Calculated properties

VO2F in Cc | r²SCAN | theoretical density: 3.48 g/cc | formation energy with respect to competing phases: 3 meV/atom | cohesive energy: 5.45 eV per atom
monoclinic Ca2BiTaO6 in P2_1, No. 4 | r²SCAN | theoretical density: 6.96 g/cc | formation energy with respect to competing phases: 19 meV/atom | cohesive energy: 5.95 eV per atom
tetragonal BeGeB2N4 in I-42m, No. 121 | r²SCAN | theoretical density: 4.46 g/cc | formation energy with respect to competing phases: 209 meV/atom | cohesive energy: 5.77 eV per atom
Pd5SnSi in P4/mmm | r²SCAN | theoretical density: 10.27 g/cc | formation energy with respect to competing phases: -21 meV/atom | cohesive energy: 4.66 eV per atom | DOS(EF): 0.15 per eV per atom
orthorhombic CuBe2BS4 in Pmn2_1, No. 31 | r²SCAN | theoretical density: 3.21 g/cc | formation energy with respect to competing phases: 5 meV/atom | cohesive energy: 4.52 eV per atom
LiSm3SiSe3S4 in P63 | HSE | theoretical density: 5.36 g/cc | formation energy with respect to competing phases: -25 meV/atom
monoclinic NaCa3Gd4Ti3Ta4NbO28 in P2/m, No. 10 | r²SCAN | theoretical density: 6.58 g/cc | cohesive energy: 6.92 eV per atom
NaLaMn2As2O in P4/nmm | r²SCAN | theoretical density: 5.27 g/cc | formation energy with respect to competing phases: 0 meV/atom | cohesive energy: 4.41 eV per atom